Computed values

Within DD-RSH-CAM, O in an interstitial position (O(i)) in Al4Sb3As (#215) (an ordered alloy) (remark: a lower state may be missing; spin-orbit coupling matters here, and is left out; this method missed its lab check) is found to have a transition level above valence band (+1/0) of 0.13 eV, a transition level below conduction band (+1/0) of 1.34 eV, a transition level above valence band (0/-2) of 0.56 eV and a transition level below conduction band (0/-2) of 0.92 eV. Within DD-RSH-CAM, a vanadium-for-Ti substitution in lead zirconate titanate 50/50 (Pb2ZrTiO6) (#160) (remark: less sure for a partly filled d or f shell; this method missed its lab check) is found to have a transition level above valence band (+1/0) of 1.24 eV, a transition level below conduction band (+1/0) of 3.18 eV, a transition level above valence band (0/-1) of 1.96 eV and a transition level below conduction band (0/-1) of 2.45 eV. Within HSE06 hybrid DFT, a Pt-for-Zn substitution (PtZn) in MgZnO2 (#26) (an ordered alloy) (remark: spin-orbit coupling matters here, and is left out; less sure for a partly filled d or f shell; the host's gap may be too narrow) is found to have a transition level above valence band (+2/+1) of 0.95 eV, a transition level below conduction band (+2/+1) of 2.91 eV, a transition level above valence band (+1/0) of 2.46 eV, a transition level below conduction band (+1/0) of 1.41 eV, a transition level above valence band (0/-1) of 3.01 eV and a transition level below conduction band (0/-1) of 0.86 eV. Within DD-RSH-CAM, a B-for-N substitution (BN) in tritantalum pentanitride (Ta3N5) (#63) (on the 4c site with 4 Ta neighbours at a mean 2.14 Å) (remark: a charge may not be stable) is found to have a transition level above valence band (+5/+4) of 1.40 eV and a transition level below conduction band (+5/+4) of 0.91 eV. Within HSE06 hybrid DFT, a Ce-for-Al substitution (CeAl) in InAl7N8 (#8) (an ordered alloy, on the 2a site with 4 N neighbours at a mean 1.91 Å) (remark: less sure for a partly filled d or f shell; the host's gap may be too narrow; not checked against measurements) is found to have a transition level above valence band (+1/0) of 2.25 eV and a transition level below conduction band (+1/0) of 2.29 eV. An Ir-for-Ge substitution (IrGe) in Ge4Se3S (#2) (an ordered alloy, on the 2i site with 1 S + 2 Se neighbours at a mean 2.53 Å) was studied in r2SCAN+rVV10 with HSE06 band edges (remark: spin-orbit coupling matters here, and is left out; less sure for a partly filled d or f shell; a charge may not be stable), where its transition level above valence band (+1/0) equals 0.57 eV, its transition level below conduction band (+1/0) equals 0.89 eV, its transition level above valence band (0/-1) equals 0.72 eV, its transition level below conduction band (0/-1) equals 0.73 eV, its transition level above valence band (-1/-2) equals 1.05 eV and its transition level below conduction band (-1/-2) equals 0.40 eV. Au in an interstitial position (Au(i)) in In3AlAs4 (#215) (an ordered alloy) was studied in DD-RSH-CAM + a hydrogenic model with r2SCAN's band mass (remark: a lower state may be missing; spin-orbit coupling matters here, and is left out; less sure for a partly filled d or f shell; this method missed its lab check), where its transition level above valence band (+1/0) equals 1.15 eV and its transition level below conduction band (+1/0) equals 0.00 eV. Within DD-RSH-CAM, a Rh-for-Si substitution (RhSi) in silicon carbodiimide nitride (Si2CN4) (#41) (remark: less sure for a partly filled d or f shell; a charge may not be stable; an unsure finite-size correction; the carriers may be the host's own) is found to have a transition level above valence band (-4/-5) of 7.40 eV and a transition level below conduction band (-4/-5) of 0.06 eV. The La–Mg complex (LaAl–MgAl) in α-aluminium oxide (#167) (in its lowest form at each charge) was studied in r2SCAN meta-GGA (remark: not checked against measurements), where its transition level above valence band (0/-1) equals 0.93 eV, its pressure coefficient of the transition level's height above the valence band (0/-1) equals 5 meV/GPa and its pressure coefficient of the transition level's depth below the conduction band (0/-1) equals 44 meV/GPa. Within HSE06 hybrid DFT, an Er-for-Y substitution (ErY) in YAl3N4 (#8) (an ordered alloy) (remark: the host's gap may be too narrow; 4f levels left out) is found to have a transition level above valence band (+1/0) of 0.44 eV and a transition level below conduction band (+1/0) of 3.29 eV. Within HSE06 hybrid DFT, the N–Sn complex (NO–SnIn) in indium gallium zinc oxide (InGaZnO4) (#10) (with its cations ordered, on the In site with 6 O neighbours at a mean 2.19 Å and the O site with 1 Ga + 3 In neighbours at a mean 2.15 Å, net spin 1 μB at charge +3 and 2 μB at charge +2, in a metastable form at charge +2) (remark: it has rearranged away from the named sites; one charge is never the lowest (negative U); the pair isn't bound at some charges) is found to have a transition level above valence band (+3/+2) of 2.72 eV and a transition level below conduction band (+3/+2) of 0.30 eV. Within HSE06 hybrid DFT, the Al–B complex (AlSi–BSi) in disilicon dinitride oxide (Si2N2O) (#36) (in its lowest form at each charge) (remark: its two charges lie on unlike sites or axes; not checked against measurements) is found to have a transition level above valence band (0/-1) of 0.94 eV, a pressure coefficient of the transition level's height above the valence band (0/-1) of 10 meV/GPa and a pressure coefficient of the transition level's depth below the conduction band (0/-1) of 48 meV/GPa. Cu on Al's site in rhombohedral LaAlO3 (R-3c) (net spin 2 μB at charge 0 and 1 μB at charge -1) was studied in DD-r2SCAN, where its transition level above valence band (0/-1) equals 2.44 eV and its transition level below conduction band (0/-1) equals 3.80 eV. The As–F complex (AsN–FN) in wurtzite gallium mononitride (#186) (net spin 0 μB at charge +2 and 1 μB at charge +1, in a metastable form at charge +2) was studied in HISS (remark: one charge is never the lowest (negative U); this method missed its lab check), where its transition level above valence band (+2/+1) equals 2.91 eV and its transition level below conduction band (+2/+1) equals 1.15 eV. Within HSE06 on r2SCAN geometries, an additional rhodium atom in the amorphous Al2SiO5 matrix (mean over cells' lowest sites) (remark: not checked against measurements; a learned potential made the glass) is found to have a transition level above valence band (+3/+2) of 0.80 eV, a transition level above valence band (+2/+1) of 2.07 eV, a transition level above valence band (+1/0) of 3.42 eV and a transition level above valence band (0/-1) of 3.89 eV. Within dielectric-dependent range-separated hybrid r2SCAN, In-for-P substitution in suspended monolayer black phosphorus (remark: such values missed their lab check) is found to have a transition level above valence band (0/-1) of 1.79 eV, a transition level below conduction band (0/-1) of 0.36 eV and a transition level relative to the vacuum level (0/-1) of -3.97 eV. Within HISS, a Pd-for-Ga substitution (PdGa) in zinc-blende gallium monophosphide (net spin 2 μB at charge -1 and 1 μB at charge -2) (remark: the spin is unsure; this method missed its lab check) is found to have a transition level above valence band (-1/-2) of 1.62 eV and a transition level below conduction band (-1/-2) of 0.92 eV. A Ti-for-Ge substitution (TiGe) in GeSi3 (#115) (an ordered alloy) was studied in DD-RSH-CAM (remark: less sure for a partly filled d or f shell; this method missed its lab check), where its transition level above valence band (0/-1) equals 0.67 eV and its transition level below conduction band (0/-1) equals 0.20 eV. Within HSE06 hybrid DFT, a Fe-for-Ge substitution (FeGe) in argutite (germanium oxide) (in its lowest form at each charge) (remark: not checked against measurements) is found to have a transition level above valence band (0/-1) of 1.30 eV, a pressure coefficient of the transition level's height above the valence band (0/-1) of 42 meV/GPa and a pressure coefficient of the transition level's depth below the conduction band (0/-1) of 11 meV/GPa. The Al–Cl complex (AlZr–ClO) in monoclinic zirconium oxide (#14) (in its lowest form at each charge) was studied in HSEsol (remark: not checked against measurements), where its transition level above valence band (0/-1) equals 5.12 eV, its pressure coefficient of the transition level's height above the valence band (0/-1) equals 20 meV/GPa and its pressure coefficient of the transition level's depth below the conduction band (0/-1) equals -13 meV/GPa. Vanadium (V, which isn't a vacancy) on Si's site next to a vacancy of Si in 4H-SiC (P63mc) (on the hexagonal site of Si and the quasi-cubic site of Si, net spin 0 μB at charge +1 and 1 μB at charge 0, in a metastable form at charge +1) was studied in HSE06 hybrid DFT (remark: the same atoms are lower as another defect; the spin is unsure; may be a broken-symmetry spin state), where its transition level above valence band (+1/0) equals 0.07 eV and its transition level below conduction band (+1/0) equals 3.07 eV. Cu in an interstitial position (Cu(i)) in rhombohedral bismuth triselenide was studied in DD-RSH-CAM + a hydrogenic model with r2SCAN's band mass (remark: a lower state may be missing; spin-orbit coupling matters here, and is left out; less sure for a partly filled d or f shell; this method missed its lab check), where its transition level above valence band (+1/0) equals 0.75 eV and its transition level below conduction band (+1/0) equals 0.00 eV. Within DD-RSH-CAM + a hydrogenic model with r2SCAN's band mass, a Sn-for-Al substitution (SnAl) in Ga3AlP4 (#215) (an ordered alloy) (remark: this method missed its lab check) is found to have a transition level above valence band (+1/0) of 2.33 eV and a transition level below conduction band (+1/0) of 0.04 eV. A Si-for-Al substitution (SiAl) in Al8SbAs7 (#216) (an ordered alloy, on the 16e site with 3 As + 1 Sb neighbours at a mean 2.49 Å) was studied in r2SCAN with HSE06 band edges + a hydrogenic model with r2SCAN's band mass (remark: this method missed its lab check), where its transition level above valence band (+1/0) equals 1.62 eV and its transition level below conduction band (+1/0) equals 0.03 eV.